clean (0001) facet of Ru, reaction [C4H9S]* + HfCp(NMe2)3 → NMe2* + [C4H9S]Hf(C5H5)(NMe2)2 (HfCp(NMe2)3 = (cyclopentadienyl)tris(dimethylamido)hafnium) at a full inhibitor layer of butanethiol (bound by BuSH → C4H9S* + ½ H2; 5.7 per nm²), less one molecule per cell,, supercell area 1.57 nm², p_gas = 10 Pa
functional: transition-state theory on optB88-vdW//r2SCAN+rVV10
remark: not checked against measurements; from a constrained structure, not a true saddle; the final products' energy is unknown; with estimated vibrations
log10(net TOF / s⁻¹) at 150 °C, without competing reactions: -55.3
log10(net TOF / s⁻¹) at 250 °C, without competing reactions: -46.1
log10(net TOF / s⁻¹) at 350 °C, without competing reactions: -39.8

V_O in a-In-Ga-Zn-O (In:Ga:Zn = 3:1:2)
functional: HSE06 (relaxed in HSE06)
remark: a learned potential made the glass; not checked against measurements; the RPA puts such levels lower in energy; leaves out sites that trap nothing; some of its traps are shallow in r2SCAN, and may ionise in a larger cell
σ[ε(+2/0)], site-to-site: 0.29 eV
σ of ε(+2/0) over sites, after any downhill hop at each charge: 0.31 eV
standard deviation over sites of the +2/0 transition level, both charges at one site: 0.34 eV

interfacial H in the Rh(111)/Ta-TaN(0001) coincidence interface (Ta-terminated TaN, WC structure type), one solute per 1.00 nm² of interface, lattice-matched at 16:13 surface cells with a 13.9° twist, mismatch strain of 1.5% and 1.5% taken up by TaN
functional: r²SCAN
remark: this method missed its lab check; an idealized interface, with no sites tried inside the TaN; the host has moments that may be an artifact; the conductor would break within itself first
change in Griffith work of interfacial separation per solute atom (Rice-Wang, negative if embrittling), solute on the TaN fracture surface: -1.27 eV
change in work of separation per unit area, solute on the TaN fracture surface: -0.20 J/m²

β-Si3N4(0001) with surface densities of 6.0 nm⁻² for NH2 and 6.0 nm⁻² for NH, band of the symmetric N-H stretch of NH2 bonded to Mo (one mode per cell) at the reacting site after the step N-MoF5* + NH3 → N-MoF4(NH2)* + HF (earlier: MoF6 binds at N-H and loses F as HF; one surface proton had also moved), A_cell = 1.5 nm²
functional: GGA-PBEsol
remark: not checked against measurements; the product may have lower forms; rough, from few k-points
IR band intensity per simulation cell (sum over both field directions parallel to the surface): 25 km/mol

amorphous indium zinc oxide with an atomic In:Zn ratio of 1:5, O atom (bonded to 4 Zn at 1.87 to 2.11 Å), pristine structure from quench run 1
functional: r2SCAN with semicore states
remark: such values missed their lab check; a learned potential made the glass
nuclear quadrupole coupling constant C_Q of ¹⁷O: -2.49 MHz

sublimation Ga3(CH4N)3H6(s) → Ga3(CH4N)3H6(g) (CH4N has SMILES C[NH-]), molecular crystal, space group Pna21, 4 formula units per primitive cell
functional: r2SCAN+rVV10//rev-vdW-DF2
remark: the same calculation in rev-vdW-DF2 missed its lab check on differences between like compounds
electronic sublimation energy (no vibrational corrections): 102.3 kJ/mol
subl. enthalpy (298 K, ΔE_static − 2RT approximation): 97.3 kJ/mol

InN (space group P63mc, #186), Zn substituting for In at the I1 intrinsic stacking fault on (0001), in the q = -1 charge state
functional: r²SCAN
remark: not checked against measurements
dopant segregation energy at the site closest to the fault plane, taken from the side of the polar fault with the lower dopant energy, negative values meaning segregation is favored: 0.089 eV
dopant segregation energy at the most favorable site near the fault, taken from the side of the polar fault with the lower dopant energy, negative values meaning segregation is favored: 0.000 eV

an isolated pair of neutral Sr and Lu atoms, lowest electronic state found, spin-unrestricted
functional: scalar-relativistic r2SCAN
⟨S²⟩ at 0.8 Å: 0.76
⟨S²⟩ at 0.9 Å: 0.76
⟨S²⟩ at 1 Å: 0.75
⟨S²⟩ at 1.1 Å: 0.75
⟨S²⟩ at 1.2 Å: 0.75
⟨S²⟩ at 1.3 Å: 3.76

Si–O bond cleavage in Si(OSiH3)2Cl-OSiH3 (a cluster model of SiO2) by OH⁻ in aqueous solution, associative pathway, 3 additional explicit waters, etchant concentration 1 mol/L
functional: LC-ωPBE-D3(BJ)/SMD//B3LYP-D4
remark: this method missed its lab check; the change with temperature is unreliable
log10 of the pseudo-first-order Eyring rate constant per bond in s⁻¹ at 80 °C and 1 mol/L etchant: 1.4

gaseous Ru(chd)(CO)3, name: tricarbonyl(1,3-cyclohexadiene)ruthenium
functional: ωB97M-V without VV10//ωB97X-D3(BJ)
μ: 2.22 D

non-crystalline In–Ga–Zn oxide with [In]:[Ga]:[Zn] = 4:2:3, Zn atom (neighbours O at 1.92, 1.98, 2.13 and 2.29 Å; H at 1.69 Å; nearest metal Ga at 2.99 Å; 1.69 Å from the defect) at interstitial H (charge -1; as H on metal; nearest metals Zn at 1.7 Å, In at 2.0 Å, Ga at 2.5 Å, Zn at 3.0 Å and In at 3.1 Å)
functional: LAK on r2SCAN geometries
remark: such values missed their lab check; a learned potential made the glass; usually not the lowest form at this charge; includes a lasting rearrangement of the glass
C_Q(⁶⁷Zn): 18.0 MHz
η (EFG): 0.48

non-crystalline In–Ga–Zn oxide with [In]:[Ga]:[Zn] = 1:1:2, O atom (bonded to 2 In and 2 Zn; 3.64 Å from the defect) at an O vacancy holding one H (charge +1; as H on metal; the missing O was bonded to 1 In and 3 Zn; nearest metals Zn at 1.8 Å, In at 2.1 Å, Zn at 2.3 Å, Zn at 2.5 Å and Zn at 3.6 Å)
functional: r²SCAN
remark: such values missed their lab check; a learned potential made the glass
nuclear quadrupole coupling constant C_Q of ¹⁷O: -3.47 MHz
η (EFG): 0.63

wurtzite GaN (space group P63mc), Li on Ga's site, in its lowest form at each charge
functional: DD-r2SCAN
remark: not checked against measurements
relaxation volume in charge state -1 with the Fermi level at the valence band maximum: 2.5 Å³
defect relaxation volume in charge state -1 at E_F = E_CBM: -3.5 Å³
dE_f/dε_∥ ((001) biaxial strain, tension positive, charge state -1, E_F = E_VBM): -61 meV/%
dE_f/dε (uniaxial stress ∥ [100], tensile ε > 0, q = -1, E_F = E_VBM): -21 meV/%

gaseous MgH(tBu), name: (tert-butyl)hydridomagnesium
functional: CCSD(T)//ωB97X-D3(BJ)
remark: not checked against measurements
vertical ionization energy: 7.97 eV
adiabatic IP: 7.31 eV
EA (adiabatic): 0.28 eV
VDE (anion): 0.73 eV

bixbyite In2O3 (space group Ia-3), F on O's site next to N on O's site, charge 0
functional: r²SCAN
remark: such values missed their lab check, which had only other elements
In 3d binding energy shift relative to defect-free bulk in the initial-state approximation (single atom 1.7 Å from the defect centre): -0.01 eV
In 3d binding energy shift relative to defect-free bulk in the initial-state approximation (single atom 1.8 Å from the defect centre): -0.03 eV
initial-state In 3d core-level binding-energy shift relative to the perfect crystal, averaged over 2 atoms 3.1 Å from the defect center: -0.21 eV
In 3d binding energy shift relative to defect-free bulk in the initial-state approximation (single atom 3.2 Å from the defect centre): 0.29 eV
In 3d binding energy shift relative to defect-free bulk in the initial-state approximation (single atom 3.3 Å from the defect centre): 0.31 eV

gaseous InMe2(CF3), name: dimethyl(trifluoromethyl)indium
functional: ωB97M-V without VV10//ωB97X-D3(BJ)
remark: not checked against measurements
static isotropic electronic polarizability α_iso: 11.5 Å³